- trigonal Lu₆Nb₃C₈ [P3̄1m]: DFT (r2SCAN) incompressibility 172 GPa
- SrS2 [Pa-3]: r2SCAN+rVV10 incompressibility 43 GPa
- trigonal Hf₄Zr₂PbSnB₁₀ [P3m1]: DFT (r2SCAN) incompressibility 171 GPa
- orthorhombic PrC₁₆Br₂ [Imma]: r2SCAN+rVV10 incompressibility 85 GPa
- orthorhombic Ta₃Co₂Ir₉Cd₄ [Cmmm]: DFT (r2SCAN) incompressibility 185 GPa
- hexagonal Zr₁₆C₈Te₇I [P6̄m2]: DFT (r2SCAN) incompressibility 137 GPa
- rhombohedral Rb₁₇Na₆InAl₈F₄₈ [R3m]: DFT (r2SCAN) incompressibility 46 GPa
- tetragonal ZnSiAs₂ [P4̄m2]: DFT (r2SCAN) incompressibility 77 GPa
- orthorhombic Rb₃Al₃TiO₈ [Pnma]: r2SCAN+rVV10 incompressibility 55 GPa
- Zr3Pb2C2 [P-3m1]: DFT (r2SCAN) incompressibility 89 GPa
- cubic YbNiH₃ [Pm3̄m]: DFT (r2SCAN) incompressibility 115 GPa
- orthorhombic La₄SiTe₃ [Cmmm]: DFT (r2SCAN) incompressibility 56 GPa